compound & symmetry & system & functional & remark & result \\
\hline
Cl loss from adsorbed Al(CH$_3$)$_2$Cl to give Al(CH$_3$)$_2$* and Cl* on the Al/Rh termination of RhAl(110) after preadsorption of 3.0 PF$_3$/nm² & - & in-plane cell area 1.01 nm² & harmonic transition-state theory on rev-vdW-DF2 & this method missed its lab check on clean surfaces' barriers; the saddle has no imaginary mode on a rigid slab; may be too fast, as any rise to the separated fragments isn't counted & log10 k$_{fwd}$ (s⁻¹) at 200 °C 10.4; log10 k$_{fwd}$ (s⁻¹) at 300 °C 10.8; log10 k$_{fwd}$ (s⁻¹) at 400 °C 11.1; log10 of the reactive sticking coefficient at 300 °C, neglecting site blocking by the layer 0.0 \\
HfO$_2$ & Pca2$_1$ & complex of silicon at the hafnium position and silicon at the hafnium position, charge -1, spin 1/2, about C1 symmetry, nucleus: Si with 6 O at 1.79 to 1.87 Å, part of the defect, 3.12 Å from the atom with the most spin & r2SCAN on HSE06 geometries & this charge is never the stable one; the electron may be partly the host's own; the isotropic part lacks core polarization & isotropic hyperfine constant a(²⁹Si) -41.0 MHz; A$_{dip}$(²⁹Si) (A∥ = A$_{iso}$ + 2A_dip) -1.92 MHz \\